DFT results

nickel germanate (Ni₂GeO₄) (space group #227), Be replacing Ni, 1/8 substitution | PBEsol+DMFT | highest long-lived on-site d-electron moment in the paramagnetic (PM) phase 1.876 μ_B | largest instantaneous d-shell magnetic moment 1.909 μ_B
mercury thallium tin iodide HgTl₂SnI₄ (space group #12) | DFT-PBEsol | compression modulus 17 GPa
Cd₄SeTe₃ (space group #7), neutral Cd-on-Te antisite (site 3 of 3), supercell size: 32 atoms, reference: pure elements | OFR2 (remark: doubtful: it includes the strain energy of another functional's geometry) | E_f 2.8 eV
Sc-Ga-Sn compound Sc₂GaSn₃ (space group #141), (001) surface plane, film thickness 22.6 Å | DFT-HSE06 | WF 4.0 eV
Pt12Si3Ge (space group P-42m) | HSE12s | DOS within ~0.4 eV of E_F 0.243 states/eV per atom
Ag₃PSe₄ (space group #31), Ni replacing Ag (site 2 of 2), 1/12 substitution | DFT-HSE06 | calculated widest gap in the density of states around E_F 1.377 eV | calculated ε(lowest unoccupied) − ε(highest occupied) 1.377 eV | net μ_spin per cell 1 μ_B | highest spin magnetic moment among all atomic sites 0.920 μ_B
InNbO4 (space group P2/c), Si substituting for In, 1 in 4 | DFT-PBEsol (remark: doubtful) | net μ_spin per cell 0.500 μ_B | highest spin magnetic moment among all atomic sites 0.081 μ_B
InAl3PAs3 (space group Pmm2), Pb substituting for In, 1 in 4 | vdW-DF3-opt1 (remark: doubtful: it includes the strain energy of another functional's geometry) | ΔE_sub 1.4 eV
Al₅As₄Sb (space group #44) | DFT-r2SCAN | E_f -0.5 eV atom⁻¹
SbAsO₃ (space group #14), 2D slab, 2-layer | HISS | calculated band gap 5.4 eV
Na3InCl6 (space group R-3), Se substituting for Cl, 1 in 18 | SCAN (remark: doubtful: it includes the strain energy of another functional's geometry) | ΔE_sub 2.9 eV
ordered chalcopyrite zinc tin phosphide, Ni replacing Zn, 1/8 substitution | DFT-r2SCAN | unit-cell parameter a 5.630 angstrom | c-axis lattice parameter 11.24 angstrom | average of the 4 shortest interatomic distances from the doping site 2.222 angstrom | change in cell volume per atom -1.311 %
Mg-Pd-Zn compound Mg₅PdZn₂ (space group #69) | DFT (LDA) | DOS within ~0.4 eV of E_F 0.303 states/eV per atom
Ba-Ga compound BaGa₃, slab model of the (10-11) surface, approx. thickness 7 Å, Sn instead of the outermost Ga | DFT-r2SCAN | WF 3.5 eV
Nb (space group Im-3m), Ru substituting for Nb, 1 in 32 | DFT-HSE06 (remark: doubtful: it includes the strain energy of another functional's geometry) | ΔE_sub -1.4 eV
scheelite-type scandium vanadate (001), film thickness 10.6 Å | DFT (LDA) | VBM depth below vacuum 8.1 eV
InGa2Al5P8 (space group Pm), neutral P vacancy (site 6 of 8), 32-atom cell | r²SCANh | calculated ε(lowest unoccupied) − ε(highest occupied) 0.000 eV
Rh-Ni-Zn compound Rh₃NiZn₄ (space group #123), Ag replacing Rh (8-fold site), 1/12 substitution | DFT-r2SCAN | unit-cell parameter a 2.975 angstrom | c-axis lattice parameter 11.73 angstrom | average of the 8 shortest interatomic distances from the doping site 2.651 angstrom | change in cell volume per atom 0.770 %
Sr2Ba3CdPb2Te8 (space group C2/m) | DFT-r2SCAN | calculated band gap 0.7 eV
Ba-Y-Ru compound BaY₃Ru (space group #51), (001) surface plane, film thickness 19.9 Å | DFT-PBEsol | surface energy per unit area 0.6 J/m^2
GaAlS₂Se (space group #8) | DFT-HSE06 | unit-cell parameter a 12.46 angstrom | b-axis length 3.757 angstrom | c-axis lattice parameter 5.519 angstrom | ρ_calc 3.404 g/cm3 | nearest-neighbor distance averaged over all atoms 2.263 angstrom | lattice angle β of the conventional cell 115.0 °
Co-Pd compound Co₆Pd (space group #166), (11-20) surface plane, film thickness 5.0 Å | MEAM (force field) | surface energy per unit area 2.1 J/m^2
Nb-Mo-Rh compound Nb₁₄MoRh (space group #123) | r²SCAN+SOC | DOS within ~0.4 eV of E_F 1.022 states/eV per atom
UAs (space group Fm-3m), neutral As vacancy, 32-atom cell | DFT (LDA) | DOS within ~0.4 eV of E_F 3.139 states/eV per atom | spin polarization ratio near the Fermi energy 67.99 % | net μ_spin per cell 34.3 μ_B | highest spin magnetic moment among all atomic sites 1.934 μ_B
Y-Zn-Al compound Y₂ZnAl (space group #225), (110) surface plane, film thickness 10.0 Å | r²SCAN+D3(BJ)-ATM+SOC | DOS within ~0.2 eV of E_F 0.846 states/eV per atom
Ta4NbMo3 (space group Pmmm), neutral Mo-on-Ta antisite (next to 4 Mo and 4 Nb), 32-atom cell, from the pure elements | DFT-PBEsol | E_f -0.2 eV
h-yttrium indium oxide, Gd replacing Y (site 2 of 2), 1/6 substitution | DFT-PBEsol | net μ_spin per cell 7 μ_B | highest spin magnetic moment among all atomic sites 6.868 μ_B
Mn-Co-Ni compound Mn₄Co₃Ni (space group #123), (110) surface plane, film thickness 4.0 Å | MEAM (force field) | surface energy per unit area 1.5 J/m^2
Hf-Co-Al compound HfCoAl₂ (space group #63), (001) surface plane, film thickness 9.9 Å | DFT-PBEsol | surface energy per unit area 2.2 J/m^2
cesium borohydride (CsBH₄) (space group #216), (001) surface plane, film thickness 14.4 Å | r²SCAN+D3(BJ) | calculated band gap 5.9 eV
Ti-W-Co compound Ti₅WCo₄ (space group #123), (101) surface plane, film thickness 11.8 Å | DFT-PBEsol | surface energy per unit area 2.9 J/m^2
copper bismuth oxide CuBiO₃ (space group #14), (001) surface plane, film thickness 16.7 Å | r²SCAN+D3(BJ)-ATM | VBM depth below vacuum 5.6 eV